First-principles data

According to PBEsol, SrRh2Ga2 (space group I4/mmm) has a mean atomic volume of 18.8 Å3/atom. According to HSE06, Cs2Ba3Cu2Sb2S10 (space group P-1, no. 2) has a lattice constant a of 7.483 Å, a b of 8.979 Å and a c lattice constant of 9.432 Å. According to HISS, a (0001)-oriented intermetallic VRu3 surface (space group P63/mmc, no. 194) (6.3 Å thick film) has a calculated bandgap of 0.00 eV. According to r2SCAN, intermetallic TaRh6Pt5 (space group Cmmm, no. 65) has a formation energy of -0.28 eV atom⁻¹. At the PBEsol level, a (001)-oriented intermetallic TiNb5Mo6 surface (space group Immm, no. 71) (13.5 Å thick film) shows an electron work function of 4.62 eV. At the PBEsol level, the (10-10) face of Mo2CrRuN4 (molybdenum chromium ruthenium nitride) (space group P-3m1, no. 164) (12.2 Å thick film) (remark: doubtful) shows a total magnetic moment per atom of 0.07 μ_B/atom. At the DD-r2SCANH level, Ag at the Mg position in CaTi2O4-type MgAl2O4 (1 out of 10) (remark: doubtful) shows a calculated widest band gap in the vicinity of the Fermi level of 4.398 eV. At the OFR2 level, Bi at the Sb position (9-fold site) in BaPd6Sb4 (barium palladium antimonide) (space group P-6m2, no. 187) (1 out of 12) (remark: doubtful: it includes the strain energy of another functional's geometry) shows a ΔE_sub of 0.61 eV. At the PBEsol+D3(BJ) level, CdHgMgO3 (cadmium mercury magnesium oxide) (space group Cc, no. 9) (remark: doubtful) shows an orientationally averaged effective hole mass (harmonic average) of 0.344 m_0. At the r2SCAN+D3(BJ)-ATM level, an ultrathin sheet of NbMoSe4 (niobium molybdenum selenide) shows an electron work function of 5.63 eV. According to r2SCAN, the (110) surface of SrAgBi (space group F-43m) (7.5 Å film) has a surface energy of 0.57 J/m². According to optB88-vdW, TiTaVNbO8 (space group Pmm2, no. 25) has a mean atomic volume of 18.3 Å3/atom. At the PET-OMat-S (machine-learned potential) level, Bi at the Sn position (9-fold site) in intermetallic Ba3In2Sn3 (space group P21/m, no. 11) (1 out of 12) shows a ΔE_sub of -0.27 eV. At the HSE06 level, Ga at the Sn position (site 6 of 7) in Sn7Ge2Si5 (space group Imm2, no. 44) (1 out of 14) (remark: doubtful: it includes the strain energy of another functional's geometry) shows a ΔE_sub of -0.17 eV. At the PBEsol level, a neutral Mn-site vacancy in a sheet of MnSnS4 (manganese tin sulfide) (36-atom supercell) (remark: doubtful: the moment doesn't fit the electron count, so bands are partly filled on this k-mesh) shows a total spin magnetic moment of the cell of 11.91 μB and a maximum spin magnetic moment on a single atom of 2.724 μB. According to r2SCAN, intermetallic NbAuAl2 (space group P4/mmm, no. 123) has a lattice constant a of 4.140 Å and a c lattice constant of 3.757 Å. According to PBEsol, Pd4Ni (space group I4/m) has a calculated bandgap of 0.00 eV. At the LDA level, Fe at the Bi position (3-fold site) in laitakarite (Bi4Se3) (space group R-3m, no. 166) (Fe doping level: 25%) (remark: doubtful: the moment doesn't fit the electron count, so bands are partly filled on this k-mesh) shows a total spin magnetic moment of the cell of 2.205 μB and a maximum spin magnetic moment on a single atom of 2.304 μB. According to r2SCAN, the (100) surface of RbSb (space group P212121) (10.8 Å film) has a surface energy of 0.34 J/m². At the PBEsol level, neutral Cu at an interstitial site in TlMnVCl6 (thallium manganese vanadium chloride) (space group P312, no. 149) (27-atom supercell) shows a N(E) within ~0.4 eV of E_F of 0.417 states/eV per atom, a spin polarization ratio near the Fermi energy of 99.81 %, a total spin magnetic moment of the cell of 22 μB and a maximum spin magnetic moment on a single atom of 4.381 μB. At the vdW-DF2 level, a neutral Mg-site vacancy (next to 3 S and 1 Se) in ordered Mg0.375Cd0.625S0.75Se0.25 (space group Cm, no. 8) (32 atoms per supercell, pure elements as reference) (remark: doubtful: it includes the strain energy of another functional's geometry) shows a formation enthalpy of 5.15 eV. At the HSE06 level, intermetallic TiNi5 (space group F-43m, no. 216) shows a mean atomic volume of 11.4 Å3/atom. At the HSE06 level, a neutral Ta-on-Nb antisite in Ti2Ta4Nb (space group P-1) (35-atom cell) shows a N(E) within ~0.4 eV of E_F of 1.026 states/eV per atom. At the PBEsol level, Sr3Ca5 (space group R-3m) (remark: without LO-TO splitting) shows a highest Γ-point phonon frequency of 154 cm-1. At the PBEsol level, the (100) surface of Y4SiSe3 (space group I4/mmm) (8.6 Å film) (remark: doubtful) shows a N(E) within ~0.2 eV of E_F of 0.312 states/eV per atom. According to mBEEF, a (110)-oriented rock-salt PuTe surface (6.5 Å thick film) has a N(E) within ~0.2 eV of E_F of 3.517 states/eV per atom, a spin polarization ratio near the Fermi energy of 100 % and a maximum spin magnetic moment on a single atom of 5.845 μB. At the N12 level, Cu at the Zn position in ordered Mg2.5Zn0.5Ga (space group P63/mmc, no. 194) (1 out of 6) (remark: doubtful: it includes the strain energy of another functional's geometry) shows a ΔE_sub of -0.30 eV. According to HSE06, the (100) face of BaRhGe3 (barium rhodium germanide) (space group I4mm, no. 107) (9.0 Å thick film) has a calculated bandgap of 0.00 eV. At the HSE06 level, a (100)-oriented intermetallic BaGa surface (space group I4/mmm, no. 139) (7.3 Å thick film) shows an electron work function of 2.83 eV. At the PBEsol level, Tl6SePo2 (space group C2/m, no. 12) shows a N(E) within ~0.2 eV of E_F of 0.103 states/eV per atom. At the HSE06 level, the (110) face of Ti6Ni2N (titanium nickel nitride) (space group C2/m, no. 12) (11.4 Å thick film) shows a N(E) within ~0.2 eV of E_F of 0.479 states/eV per atom. According to PBEsol+SOC, the (0001) face of Co2Si3 (cobalt silicide) (space group P-3m1, no. 164) (13.9 Å thick film) has a N(E) within ~0.2 eV of E_F of 0.418 states/eV per atom, a maximum spin magnetic moment on a single atom of 0.356 μB and a largest orbital moment magnitude on any atom of 0.007 μB.